{"formula": "vacancy on an O site with Cl incorporated, near the interface of SiO2 on Si3N4", "case": "0.2 Å into the a-Si3N4 from interface 1", "xc": "r2SCAN", "remark": "one site in one model; the defect moves or rebonds away from this site; the same calculation in HSE06 missed its lab check", "ε(+1/-1) − E_VBM, a-Si3N4 [eV]": 1.31}
{"formula": "amorphous oxide of In and Ga in the atomic ratio 1:5", "case": "Ga atom (bonded to 6 O; 2.58 Å from the defect) at interstitial H (charge -1; as a hydroxyl; nearest metals Ga at 2.3 Å, Ga at 2.6 Å, In at 2.7 Å, Ga at 2.8 Å and Ga at 3.1 Å)", "xc": "r2SCAN", "remark": "not checked against measurements; a learned potential made the glass; metals trap two of the electrons, and in HSE06 such forms are almost never as stable as charge +1; without the cell's charged background, about 0.2 eV higher per unit of positive charge; with the core hole its sign may differ", "Ga 1s BE shift (initial state only) vs. mean Ga BE of the defect-free film [eV]": -0.58, "initial-state gallium 1s core-electron binding energy minus that of the same atom without the defect [eV]": 0.10}
{"formula": "non-crystalline In2O3", "case": "O atom (bonded to 3 In; to 4 In without the defect; 3.06 Å from the defect) at an O vacancy holding one H (charge +1; as H on metal; the missing O was bonded to 4 In; nearest metals In at 2.0 Å, In at 2.3 Å, In at 2.4 Å, In at 2.8 Å and In at 4.0 Å)", "xc": "r2SCAN", "remark": "such values missed their lab check; a learned potential made the glass", "electric quadrupole coupling constant C_Q of the O-17 nucleus [MHz]": 5.09, "electric field gradient asymmetry parameter": 0.15}
{"formula": "bare Rh(111) slab", "case": "intact adsorbed InCl3, surface coverage 1.01 nm⁻²", "xc": "r2SCAN on r2SCAN+rVV10 geometries", "remark": "at best metastable, as a reacted form is lower", "work function of the adsorbate-covered surface [eV]": 5.24}
{"formula": "bare (10-10) surface of AlN", "case": "ordered monolayer of the thiol C6HF5S (R-SH → RS* + H*, R = pentafluorophenyl, H* on a surface anion), 3.24 molecules/nm², 2 per cell", "xc": "rev-vdW-DF2", "remark": "this kind of calculation missed its lab check; such tilts were far too large", "average chain tilt angle with respect to the surface normal [deg]": 66}
{"formula": "VN", "sg": "P-6m2", "case": "Ge on N's site", "xc": "r2SCAN", "partial charge on germanium from Bader analysis [e]": -0.58, "Ge site moment, m(Ge) [Bohr magnetons]": 0, "trace of the relaxation volume tensor [Å3]": 13.1, "nearest Ge–V separation [Å]": 2.22, "nearest Ge–N separation [Å]": 2.68}
{"formula": "an antiparallel bilayer of HfS2 sliding from AbC AcB to AbC BaC stacking", "case": "at -2% biaxial strain, sites lettered from the bottom, anions in capitals", "xc": "rev-vdW-DF2", "remark": "not checked against measurements", "τ_max for interlayer sliding [MPa]": 253}
{"formula": "bare Pd(111) slab", "case": "surface Pd atom (bonded to 9 Pd, and to O of the adsorbate; level with the adsorbate-free surface's top heavy atom) beside intact adsorbed Mo(CO)6, surface coverage 0.95 nm⁻²", "xc": "PBEsol ΔSCF on r2SCAN+rVV10 geometries", "remark": "its lab check passed, but had no case like this; at best metastable, as a reacted form is lower", "E_B(Pd 3d5/2) (E_F = 0, calibrated to one experimental line) [eV]": 334.92, "Pd 3d5/2 core-level shift with respect to the substrate line [eV]": -0.16}
{"formula": "the reaction Ru(acac)2(CO)2* → Ru(acac)(CO)2* + acac* on Ru(0001) precovered with 3.8 NH per nm²", "case": "1.59 nm² cell, acac: acetylacetonate", "xc": "optB88-vdW//rev-vdW-DF2", "remark": "the same calculation in rev-vdW-DF2 missed its lab check on clean surfaces' barriers; DFT didn't follow the whole path; the clean surface's value is doubtful", "transition-state energy relative to that on the clean surface, both referenced to the gas phase [eV]": 0.62}
{"formula": "sapphire (aluminium oxide)", "case": "oxygen interstitial next to yttrium on the aluminum site, charge +2, spin 1, about C1 symmetry, nucleus: O with 4 Al at 1.87 to 1.99 Å, 2.48 Å from the atom with the most spin", "xc": "DD-PBE0 on HSE06 geometries", "isotropic ¹⁷O hyperfine constant A_iso [MHz]": -5.06, "¹⁷O dipolar hyperfine coupling T (A∥ = a_iso + 2T) [MHz]": -4.98, "¹⁷O quadrupole coupling constant [MHz]": 1.80, "local spin population from Voronoi analysis [electrons]": 0.053}
{"formula": "monoclinic hafnium dioxide", "sg": "P21/c, No. 14", "case": "copper interstitial defect next to zirconium on the hafnium site, charge 0, spin 1/2, about C1 symmetry, nucleus: Zr with 7 O at 2.10 to 2.32 Å and 1 Cu at 2.55 Å, part of the defect and with the most spin", "xc": "HSE06", "remark": "hardly checked against measurements for such a metal; this charge is never the stable one; much of the isotropic part may be the PAW potential's error; the isotropic part is numerically unsure by about 3 MHz; the orbital term is left out, and may be large; the isotropic part lacks core polarization", "⁹¹Zr hyperfine interaction tensor eigenvalue closest to zero [MHz]": -17.8, "zirconium-91 principal hyperfine coupling (intermediate in magnitude) [MHz]": 18.8, "largest-magnitude principal value of the ⁹¹Zr hyperfine tensor [MHz]": 26.4}
{"formula": "IrSi", "sg": "Pnma", "case": "Cr on Ir's site", "xc": "r2SCAN", "partial charge on chromium from Bader analysis [e]": 0.83, "Cr site moment, m(Cr) [Bohr magnetons]": 2.79, "trace of the relaxation volume tensor [Å3]": 0.1, "nearest Cr–Si separation [Å]": 2.47, "nearest Cr–Ir separation [Å]": 2.76}
{"formula": "Si(111)-H (one H per top Si atom) with Br substituted for H at 5.2 nm⁻²", "case": "one impact of a neutral 25 eV Ar atom, impinging along the normal, aimed 0.1 Å from the highest Si, with the line 0.11 Å from an H atom 1.5 Å over the top and 0.10 Å from an Si atom in the top level, surface at 0 K, at maximum projectile force", "xc": "HSE06 on r2SCAN geometries", "remark": "not checked against measurements; one trajectory, not a mean", "potential energy with respect to the substrate at rest and the projectile at infinite separation [eV]": 7.36}
{"formula": "amorphous oxide of Ga and Zn in the atomic ratio 5:1", "case": "O atom (bonded to 2 Ga and 1 Zn; 3.23 Å from the defect) at interstitial H (charge -1; as H on metal; nearest metals Ga at 1.5 Å, Ga at 2.7 Å, Ga at 2.8 Å, Ga at 3.2 Å and Zn at 3.4 Å)", "xc": "LAK on r2SCAN geometries", "remark": "such values missed their lab check; a learned potential made the glass; usually not the lowest form at this charge", "electric quadrupole coupling constant C_Q of the O-17 nucleus [MHz]": 5.44}
{"formula": "α-cristobalite SiO2(101) slab bearing 4.9 single silanols (≡Si-OH) per square nanometer of surface", "case": "band of the Si-O stretch of OH bonded to Si (2 modes per cell) at the reacting site after the step O-HfBr3* + NH3 → O-HfBr2(NH2)* + HBr (earlier: HfBr4 binds at O-H and loses Br as HBr), lateral cell size 1.6 nm²", "xc": "HSE06-D3(BJ)", "remark": "such values missed their lab check in r2SCAN+rVV10; the product may have lower forms", "intensity-weighted mean harmonic frequency [cm^-1]": 983}
{"formula": "Nd-substituted SrZrO3 perovskite (2 Nd replacing Sr, 1 Sr vacancy, 8-f.u. cell)", "case": "cell relaxed to zero stress, most favorable configuration found, in space group Pm, pseudocubic coordinate system with a ≤ b ≤ c", "xc": "PBEsol", "remark": "the same calculation in r2SCAN+rVV10 missed its lab check; the cell is polar, so this may be a frozen ferroelectric's response", "a-axis soft-mode frequency [cm^-1]": 89, "soft TO mode frequency for E ∥ b [cm^-1]": 113, "frequency of the soft mode polarized along c [cm^-1]": 191, "soft-mode share of the a-axis lattice permittivity": 0.17, "b-axis soft-mode contribution normalized to the b-axis ionic dielectric constant": 0.10, "soft-mode share of the c-axis lattice permittivity": 0.14}